{"formula": "Ga2B4As3Sb3", "sg": "P3m1, No. 156", "case": "neutral As vacancy defect (next to 1 B), 36 atoms/cell", "xc": "PBEsol+SOC", "max. atomic spin moment ms [μB]": 0.215, "largest magnitude of the atomic orbital moment μL [μB]": 0.001}
{"formula": "HgZn2S2Se", "sg": "R3m, No. 160", "case": "(11-20) surface plane, thickness t = 3.9 Å", "xc": "HSE06", "conduction band minimum below the vacuum level [eV]": 3.36}
{"formula": "B2 ruthenium aluminide", "sg": "Pm-3m, No. 221", "xc": "HSE06", "average DOS within approximately ±0.4 eV of the Fermi level [states/eV per atom]": 0.581}
{"formula": "Pd6Sb2P", "sg": "P-62m", "case": "(10-10) surface, 18.0 Å film", "xc": "HSEsol", "remark": "doubtful: it includes the strain energy of another functional's geometry", "E_surf [J/m²]": 0.82}